{"formula": "hydroxylated (101) face of α-cristobalite SiO2 with 4.9 OH nm⁻² present as single silanols", "case": "band of the Hf-S stretch of SH bonded to Hf (mixed with the torsion of SH bonded to Hf; one mode per cell) at the reacting site after the step O-HfBr3* + H2S → O-HfBr2(SH)* + HBr (earlier: HfBr4 binds at O-H and loses Br as HBr), 1.6 nm² surface cell", "xc": "PBEsol", "remark": "not checked against measurements; the product may have lower forms; less sure, as it couples to atoms that were held; rough, from few k-points", "absolute IR intensity A per cell (E ∥ surface, both directions summed) [km/mol]": 37}
{"formula": "aminated monoclinic HfO2(001), with 3.8 bridging NH2 and 3.8 bridging OH per nm²", "case": "band of the bend of OH bonded to two Hf (the lower in wavenumber of 2 such; 3 modes per cell) at the reacting site before the step N-H* + HfCl4 → N-HfCl3* + HCl, 1.1 nm² cell", "xc": "PBEsol", "remark": "not checked against measurements; rough, from few k-points", "absolute IR intensity A per cell (E ∥ surface, both directions summed) [km/mol]": 280}
{"formula": "amorphous InGaZnO4 surface carrying 6.9 × 10¹⁴ OH/cm²", "case": "band of the bend of OH bonded to Ga and In (the lower in wavenumber of 2 such; one mode per cell) at the reacting site before the step O-AlCl2* + H2O → O-AlCl(OH)* + HCl (earlier: AlCl3 monomer binds at O-H and loses Cl as HCl), 1.2 nm² surface cell", "xc": "rev-vdW-DF2", "remark": "not checked against measurements; one small patch, and a learned potential made the glass", "per-cell infrared absorption intensity for light polarized normal to the surface [km/mol]": 1.3}
{"formula": "Si(110) with adsorbed H covering the rest of the surface", "case": "band of the bend of SiH bonded to Si (one mode per cell) at the reacting site after the step Si2H5* → SiH* + SiH4(g) (at two bonded surface atoms (Si-Si2H5 and Si-H)), 1.3 nm² surface cell", "xc": "rev-vdW-DF2", "remark": "not checked against measurements; the product may have lower forms", "per-cell infrared absorption intensity for light polarized normal to the surface [km/mol]": 0.4}
{"formula": "β-Si3N4(0001) with NH2 and NH coverages of 6.0 and 6.0 nm⁻²", "case": "band of the wag of NH2 bonded to Hf and Si (the higher in wavenumber of 2 such; one mode per cell) at the reacting site after the step N-H* + N-Hf(NH2)3* → (N)2Hf(NH2)2* + NH3 (earlier: HfCl4 binds at N-H and loses Cl as HCl, then NH3 replaces the grafted group's Cl with NH2, releasing HCl (three times)), 1.5 nm² surface cell", "xc": "PBEsol", "remark": "not checked against measurements; the product may have lower forms", "per-cell infrared absorption intensity for light polarized normal to the surface [km/mol]": 0.8}
{"formula": "Ir(111), with a quarter layer of O in fcc hollows (2×2)", "case": "band of the bend of CH bonded to two C and Pt (mixed with the C-C stretch of CH bonded to two C and Pt; the 4th highest in wavenumber of 6 such; one mode per cell) at the reacting site after the step Pt(MeCp)Me3 → C9H15Pt* + H* (Pt(MeCp)Me3 dissociates at a C-H bond of the ring's methyl), 1.0 nm² surface cell", "xc": "r2SCAN+rVV10", "remark": "not checked against measurements; the product may have lower forms", "per-cell infrared absorption intensity for light polarized normal to the surface [km/mol]": 0.0}
{"formula": "hydroxylated α-Al2O3(0001) surface with 15.3 bridging OH groups per nm²", "case": "band of the O-H stretch of OH bonded to two Al (the higher in wavenumber of 2 such; 2 modes per cell) at the reacting site before the step O-H* + HfBr4 → O-HfBr3* + HBr, 1.4 nm² surface cell", "xc": "PBEsol", "remark": "not checked against measurements; rough, from few k-points", "absolute IR intensity A per cell (E ∥ surface, both directions summed) [km/mol]": 9.0}
{"formula": "Ru(0001), with a full layer of H in fcc hollows", "case": "band of the in-plane vibration of H bonded to three Ru (the lower in wavenumber of 2 such; 26 modes per cell), 1.0 nm² surface cell", "xc": "r2SCAN+rVV10", "remark": "not checked against measurements", "per-cell infrared absorption intensity for light polarized normal to the surface [km/mol]": 0.1}